S2SnTe3Y6 (C2/m, #12)
functional: r²SCAN+rVV10
mean Bader basin volume (Y): 16.7 Å³
mean Bader basin volume (Sn): 39.6 Å³
mean Bader basin volume (Te): 39.8 Å³
mean Bader basin volume (S): 28.9 Å³

Ca2RhZn2 (Immm, #71)
functional: r²SCAN
mean Bader basin volume (Ca): 15.2 Å³
mean Bader basin volume (Rh): 32.1 Å³
mean Bader basin volume (Zn): 22.3 Å³